First-principles data

crystal, symmetry, case, theory, result
InGaAlP₃, P3m1, at the lattice parameters of InGaAlAs₃, PET-MAD-S 1.6 (machine-learned potential), Hill shear modulus 38.28 GPa; Young's modulus (Voigt–Reuss–Hill average) 90.50 GPa; elastic stiffness coefficient c11 102.0 GPa; elastic stiffness coefficient c12 23.01 GPa; elastic stiffness coefficient c13 15.28 GPa; elastic stiffness coefficient c33 115.7 GPa
Al2NP, P4/mmm, -, PET-MAD-S 1.6 (machine-learned potential), Hill shear modulus 112.3 GPa; Young's modulus (Voigt–Reuss–Hill average) 273.6 GPa; elastic stiffness coefficient c11 314.9 GPa; elastic stiffness coefficient c12 75.62 GPa; elastic stiffness coefficient c13 89.12 GPa; elastic stiffness coefficient c33 320.4 GPa
CoCu, P4/nmm, -, EAM (force field), Hill shear modulus 57.06 GPa; Young's modulus (Voigt–Reuss–Hill average) 150.2 GPa; elastic stiffness coefficient c11 242.5 GPa; elastic stiffness coefficient c12 56.05 GPa; elastic stiffness coefficient c13 113.9 GPa; elastic stiffness coefficient c33 170.8 GPa
YSi₂TaO₈, I4̄m2, -, SevenNet-0 (machine-learned potential), Hill shear modulus 83.35 GPa; Young's modulus (Voigt–Reuss–Hill average) 219.3 GPa; elastic stiffness coefficient c11 362.9 GPa; elastic stiffness coefficient c12 61.00 GPa; elastic stiffness coefficient c13 133.5 GPa; elastic stiffness coefficient c33 427.4 GPa
Hf₃V₂CN₄, R3̄m, -, PET-OMat-S (machine-learned potential), Hill shear modulus 136.8 GPa; Young's modulus (Voigt–Reuss–Hill average) 344.9 GPa; elastic stiffness coefficient c11 420.2 GPa; elastic stiffness coefficient c12 151.8 GPa; elastic stiffness coefficient c13 150.0 GPa; elastic stiffness coefficient c33 417.6 GPa
HfZrMo2O8, C222, -, MACE-MPA-0 (machine-learned potential), Hill shear modulus 35.33 GPa; Young's modulus (Voigt–Reuss–Hill average) 98.70 GPa; Voigt-Reuss-Hill Poisson ratio ν_VRH 0.397; longitudinal acoustic velocity (polycrystalline average) 5.996 km/s; shear sound speed (polycrystalline) 2.478 km/s; elastic-constant Debye temperature T_D 344.9 K
Hg3Zn3SeTe5, P3m1, -, Stillinger-Weber (force field), Hill shear modulus 17.38 GPa; Young's modulus (Voigt–Reuss–Hill average) 46.60 GPa; elastic stiffness coefficient c11 72.68 GPa; elastic stiffness coefficient c12 37.92 GPa; elastic stiffness coefficient c13 35.01 GPa; elastic stiffness coefficient c33 77.54 GPa
InLiO, P4/mmm, -, SevenNet-l3i5 (machine-learned potential), Hill shear modulus 51.62 GPa; Young's modulus (Voigt–Reuss–Hill average) 128.8 GPa; maximum zone-centre vibrational frequency of the computational cell 430.1 cm⁻¹
GaAl2B3N6, Cm, -, SevenNet-l3i5+D3(BJ) (machine-learned potential), Hill shear modulus 83.10 GPa; Young's modulus (Voigt–Reuss–Hill average) 213.0 GPa; Voigt-Reuss-Hill Poisson ratio ν_VRH 0.281; longitudinal acoustic velocity (polycrystalline average) 8.504 km/s; shear sound speed (polycrystalline) 4.689 km/s; elastic-constant Debye temperature T_D 753.8 K
K₅AgSe₃, P6̄2m, -, SevenNet-l3i5 (machine-learned potential), Hill shear modulus 5.18 GPa; Young's modulus (Voigt–Reuss–Hill average) 14.30 GPa; elastic stiffness coefficient c11 36.22 GPa; elastic stiffness coefficient c12 26.73 GPa; elastic stiffness coefficient c13 3.27 GPa; elastic stiffness coefficient c33 43.05 GPa
In₄Ga₂P₃As₃, Cm, -, PET-OMat-S (machine-learned potential), "Hill shear modulus 31.26 GPa; Young's modulus (Voigt–Reuss–Hill average) 79.17 GPa; Voigt-Reuss-Hill Poisson ratio ν_VRH 0.266; hardness (Vickers, empirical estimate) 4.720 GPa; longitudinal acoustic velocity (polycrystalline average) 4.485 km/s; shear sound speed (polycrystalline) 2.531 km/s"
YGa5Al2O12, R3, -, MACE-MPA-0 (machine-learned potential), Hill shear modulus 81.24 GPa; Young's modulus (Voigt–Reuss–Hill average) 213.2 GPa; elastic stiffness coefficient c11 328.9 GPa; elastic stiffness coefficient c12 163.6 GPa; elastic stiffness coefficient c13 108.1 GPa; elastic stiffness coefficient c33 299.5 GPa